Simulation summary

| crystal | system | theory | remark | substrate broken-bond count (final state) |
|---|---|---|---|---|
| clean (100) surface of tungsten | one impact of a neutral 15 eV He atom, incident along the normal, on a line that passes 1.19 Å from W at the top and 1.11 Å from W 1.5 Å below the top, slab at 0 K | r²SCAN molecular dynamics | not checked against measurements; one trajectory, not a mean | 0.00 |